r2SCAN+rVV10 predicts that ZnO in the NaCl (B1) structure containing 16.7% sodium and 16.7% gallium on the metal sites (unstressed, disorder represented by a single Zn<sub>32</sub>Na<sub>8</sub>Ga<sub>8</sub>O<sub>48</sub> quasirandom cell) has a volume/cation of 19.51 Å³.

r2SCAN+rVV10 gives polar orthorhombic Hf<sub>0.5</sub>Zr<sub>0.5</sub>O<sub>2</sub> (space group 29) with cation-site Lu at 6.25% and compensating O vacancies on 1.56% of the O sublattice (uniform cation-plane-crossing switching path through Pbcm (oxygen crosses), (001) film, ε<sub>biax</sub> = -2%, one quasirandom Hf<sub>15</sub>Zr<sub>15</sub>Lu<sub>2</sub>O<sub>63</sub> cell) a volume per cation site (TS) of 32.58 Å³ and a computed band gap E<sub>g</sub> (at the transition state) of 3.48 eV.

r2SCAN+rVV10 predicts that polar orthorhombic Hf<sub>0.5</sub>Zr<sub>0.5</sub>O<sub>2</sub> (space group 29) with cation-site Sr at 3.12% and compensating O vacancies on 1.56% of the O sublattice ((001) epitaxial film, biaxial strain of -3%, alloy modelled by one Zr<sub>16</sub>Hf<sub>15</sub>SrO<sub>63</sub> SQS, spatially uniform switching via a tetragonal structure) has a volume per cation site (TS) of 32.39 Å³ and a computed band gap E<sub>g</sub> (at the transition state) of 4.24 eV.

r2SCAN+rVV10 predicts that polar orthorhombic HfO<sub>2</sub> (space group 29) with cation-site Y at 12.5% and compensating O vacancies on 3.12% of the O sublattice (film orientation (001), biaxial strain -2%, one Hf<sub>28</sub>Y<sub>4</sub>O<sub>62</sub> SQS, switching path: uniform, polar ↔ spacer layer swap) (remark: includes an atom's hop to another site) has a volume per cation site (TS) of 32.77 Å³ and a computed band gap E<sub>g</sub> (at the transition state) of 4.21 eV.

r2SCAN+rVV10 gives orthorhombic antipolar Hf<sub>0.5</sub>Zr<sub>0.5</sub>O<sub>2</sub> (space group No. 61, Pbca) containing sodium on 6.25% of its cation sites and charge-balancing oxygen vacancies on 4.69% of its O sites (unstressed, disorder represented by a single Hf<sub>15</sub>Zr<sub>15</sub>Na<sub>2</sub>O<sub>61</sub> quasirandom cell) a volume/cation of 33.50 Å³.

r2SCAN+rVV10 gives polar orthorhombic Hf<sub>0.5</sub>Zr<sub>0.5</sub>O<sub>2</sub> (space group 29) with cation-site Ba at 3.12% and compensating O vacancies on 1.56% of the O sublattice (uniform cation-plane-crossing switching path through Pbcm (oxygen crosses), (111) film, ε<sub>biax</sub> = +3%, one quasirandom Zr<sub>16</sub>Hf<sub>15</sub>BaO<sub>63</sub> cell) a volume per cation site (TS) of 34.43 Å³ and a computed band gap E<sub>g</sub> (at the transition state) of 4.06 eV.

r2SCAN+rVV10 gives polar orthorhombic (Pca21) ZrO2 with Sn on 6.25% of the cation sites ((111) film at +2% biaxial strain, one quasi-random Zr30Sn2O64 cell, lowest unconstrained path found for polarization reversal in 32 formula units) (remark: the saddle is unconfirmed) a volume per cation site (TS) of 34.50 Å³ and a computed band gap E<sub>g</sub> (at the transition state) of 4.54 eV.

r2SCAN+rVV10 gives Pca2₁ Hf<sub>0.75</sub>Zr<sub>0.25</sub>O<sub>2</sub> with 6.25% Ti on the cation sites (unstressed, disorder represented by a single Hf<sub>23</sub>Zr<sub>7</sub>Ti<sub>2</sub>O<sub>64</sub> quasirandom cell) a volume/cation of 33.00 Å³ and a mean polar off-site displacement of the anion sublattice from fluorite of 0.284 Å.